With PET-OMat-S (machine-learned potential), we obtain for orthorhombic zirconium tantalum nickel silicide (ZrTaNiSi3) (space group Amm2) a VRH shear modulus G of 73.01 GPa, an E_VRH of 186.0 GPa, a VRH Poisson's ratio of 0.274, a longitudinal acoustic velocity (polycrystalline average) of 5.639 km s⁻¹, an aggregate shear-wave velocity VS of 3.147 km s⁻¹ and a θD from the mean sound velocity of 417.6 K.